Simulation summary

Q: What does LDA give for hexagonal MnGa₂In₆ (space group P6̄2m)?
A: The net magnetic moment μ is 0.4 Bohr magnetons per atom.